Computed values

HSE06 gives AgZn$_2$GaO$_4$ in #121 (P = 4 GPa) a volume strain ε$_V$ of -2.882 %. PET-OMat-S (machine-learned potential) gives CoNi in #12 an energy relative to the P4/nmm phase of 8.38 meV/atom. SevenNet-l3i5 (machine-learned potential) predicts that Cu7Au2 in P-31m has a Hill shear modulus of 31.50 GPa, a modulus of elasticity (Hill average) of 88.63 GPa, a c$_{11}$ of 215.6 GPa, a c$_{12}$ of 150.5 GPa, a c$_{13}$ of 116.9 GPa and a c$_{33}$ of 229.2 GPa. LDA gives MnFe$_5$Ga$_4$ in #123 a density of states N(E) averaged over approximately E$_F$ ± 0.2 eV of 1.163 states/eV per atom, an electron spin polarization in an energy window around E$_F$ of -12.03 %, a largest single-site spin moment (m$_{max}$) of 1.695 Bohr magnetons, a MAE (positive for easy axis) of -0.008 meV/atom, a MAE per unit volume (positive for easy-axis anisotropy) of -0.123 MJ/m³ and an orbital magnetic moment of the most magnetic element of 0.010 Bohr magnetons. revPBE0 predicts that PbCO$_3$ in #59 (P = 2 GPa) has a computed lowest direct bandgap of 6.066 eV. Experimentally, PbCO3 (Pnma) at ambient pressure has a band gap of 4.4 eV. PBEsol gives SrNi$_2$Ga$_2$ in #129 a transverse elastic wave velocity in the polycrystal of 1.962 km/s and a Debye temperature Θ$_D$ from the average sound velocity of 254.9 K. r2SCAN-L gives BaYPt$_4$ in #216 an E$_f$ of -0.86 eV per atom. LDA gives In$_4$AlN$_4$Sb in #160 (biaxially strained by +1% in the (0001) plane) a computed energy band gap of 0.00 eV. rVV10 predicts that hcp Ar in #194 has a Hill shear modulus of 2.50 GPa, a modulus of elasticity (Hill average) of 6.41 GPa, a c$_{11}$ of 8.58 GPa, a c$_{12}$ of 3.74 GPa and a c$_{13}$ of 2.35 GPa. Measurements on Ar (solid, Fm-3m) find a shear modulus of 1 GPa (76.8 K, Hill average of single-crystal elastic constants) and a Young's modulus of 3.5 GPa (0 K). HSE06 gives Y6O6TeS2 in P-31m (on the lattice of Sm6O6TeS2) a computed lowest direct bandgap of 3.029 eV. BEEF-vdW gives RuIrCo$_6$ in #25 (remark: doubtful: it includes the strain energy of another functional's geometry) an E$_f$ of 0.12 eV per atom. r2SCAN predicts that Mn2Co4SiGe in P4/mmm (+2% biaxial strain in the (001) plane) has a length of lattice vector a of 4.061 Å, a lattice constant c of 5.534 Å, a volumetric mass density of 8.121 g/cm3, an average nearest-neighbour interatomic distance of 2.449 Å, a minimum distance from Co to its nearest neighbors of 2.440 Å and a first-shell Co bond distance (max.) of 2.872 Å. HSE06+D3(BJ) predicts that SOCl$_2$ in #14 (P = 1 GPa) has a computed lowest direct bandgap of 4.706 eV. r2SCAN predicts that Ta2SnSe4 in Imm2 has a length of lattice vector a of 3.456 Å, a unit-cell parameter b of 16.01 Å, a lattice constant c of 6.068 Å, a volumetric mass density of 7.880 g/cm3 and an average nearest-neighbour interatomic distance of 2.632 Å. B1WC predicts that MoO$_3$-II (+1.5% shear, axes [100] and [010]) has a strong-absorption onset (α = 10 μm⁻¹) of 4.287 eV, a reflectance (589 nm) of 17.44 %, a real part of the complex refractive index at 589 nm of 2.434, an extinction coefficient κ (λ = 589 nm) of 0.000, a real part of the complex refractive index at 193 nm of 1.868 and an extinction coefficient κ (λ = 193 nm) of 1.717. In the lab, unstrained MoO3 (Pnma) shows a refractive index of 2.3. SevenNet-l3i5 (machine-learned potential) predicts that IrCo6Ni5 in Cmmm has a cell volume per atom of 11.1 Å^3/atom.